Simulation summary

## Ga2Al2B3As7 in I-4m2, -1.2% uniaxial strain along [100]
PET-MAD-S 1.6 (machine-learned potential) results
strain-induced change in total energy: 1.305 meV/atom
uniaxial stress (+ tensile, − compressive): -1.905 GPa

## MgCdZn2S4 in Pm, +1.5% biaxial strain in the (001) plane
PET-MAD-S 1.6 (machine-learned potential) results
strain-induced change in total energy: 3.357 meV/atom
half-trace of the in-plane stress tensor (compression negative): 1.645 GPa

## Cd4S2SeTe in R3m, +2% biaxial strain in the (0001) plane
PBEsol results
strain-induced change in total energy: 5.419 meV/atom
half-trace of the in-plane stress tensor (compression negative): 1.677 GPa

## φ-AgIn2 in I4/mcm, +2.4% biaxial strain in the (100) plane
PBE results
remark: doubtful
strain-induced change in total energy: 6.514 meV/atom

## Cu3Zn2 in R-3m, +1.5% biaxial strain in the (0001) plane
PET-OMAD-S (machine-learned potential) results
strain-induced change in total energy: 3.577 meV/atom
half-trace of the in-plane stress tensor (compression negative): 2.940 GPa

## zirconium pentatelluride (ZrTe5) in Cmcm, +2% uniaxial strain along [100]
PET-OMat-S+D3(BJ) (machine-learned potential) results
strain-induced change in total energy: 1.956 meV/atom
uniaxial stress (+ tensile, − compressive): 1.025 GPa

## Ge5Si in P-3m1, -3% biaxial strain in the (0001) plane
PET-OMAD-S (machine-learned potential) results
strain-induced change in total energy: 21.09 meV/atom
half-trace of the in-plane stress tensor (compression negative): -5.312 GPa

## Ru2FeNi in C2/m, +2.4% biaxial strain in the (001) plane
MACE-MPA-0 (machine-learned potential) results
strain-induced change in total energy: 14.28 meV/atom
half-trace of the in-plane stress tensor (compression negative): 7.237 GPa

## wolframite-type ScTaO4 in P2/c, +3% uniaxial strain along [001]
SevenNet-l3i5 (machine-learned potential) results
strain-induced change in total energy: 6.746 meV/atom
uniaxial stress (+ tensile, − compressive): 6.133 GPa

## LaYGeI2 in R3m, +1% biaxial strain in the (0001) plane
LDA results
strain-induced change in total energy: 1.586 meV/atom
half-trace of the in-plane stress tensor (compression negative): 0.781 GPa

## 21R-SiC in R3m, -0.8% biaxial strain in the (10-10) plane
MEAM (force field) results
strain-induced change in total energy: 1.988 meV/atom
half-trace of the in-plane stress tensor (compression negative): -3.862 GPa

## In2TeS in Fmmm, +1.6% uniaxial strain along [001], other dimensions held
r²SCAN results
strain-induced change in total energy: 0.887 meV/atom
uniaxial stress (+ tensile, − compressive): 0.585 GPa

## CaAgAs in P-62m, +1.6% biaxial strain in the (0001) plane, other dimensions held
PBE results
strain-induced change in total energy: 4.570 meV/atom
half-trace of the in-plane stress tensor (compression negative): 2.080 GPa

## PbSiGe2 in P-4m2, +0.5% uniaxial strain along [110]
PBEsol results
strain-induced change in total energy: 0.130 meV/atom
uniaxial stress (+ tensile, − compressive): 0.307 GPa

## ScBN2 in Cm, -1% biaxial strain in the (001) plane
CHGNet 0.3.0 (machine-learned potential) results
strain-induced change in total energy: 1.984 meV/atom
half-trace of the in-plane stress tensor (compression negative): -3.293 GPa

## ZrCuInBi in P4/nmm, -1% biaxial strain in the (001) plane
MACE-MPA-0 (machine-learned potential) results
strain-induced change in total energy: 1.879 meV/atom
half-trace of the in-plane stress tensor (compression negative): -1.430 GPa